The (211) surface of TaW3 [Fm-3m] was studied in r2SCAN, where its γ_surf equals 3.7 J m⁻².
Pt5SrSi2 [Immm] was studied in r2SCAN, where its atomic volume equals 17 Å³/atom.
Rb3GeSe3 [C2/c] was studied in r2SCAN, where its r2SCAN-calculated ε_inf equals 4.15.
La3AgSiSe7 [P63] was studied in G₀W₀@r2SCAN (with r2SCAN's spin-orbit coupling added), where its theoretical G0W0+SOC direct band gap equals 2.78 eV and its theoretical energy of the minimum direct gap above Eg in G₀W₀ with SO coupling equals 0.28 eV.